r²SCAN run on YZnSi in P63/mmc finished: mean atomic volume = 19.5 Å³/atom
r2SCAN+rVV10 run on trigonal Ca2PtInGaAs3 in No. 156 finished: mean atomic volume = 23.6 Å³/atom
r²SCAN run on trigonal Cu2BN in No. 164 finished: mean atomic volume = 10.7 Å³/atom
r²SCAN run on BeSi2O5 in Pnma finished: mean atomic volume = 8.9 Å³/atom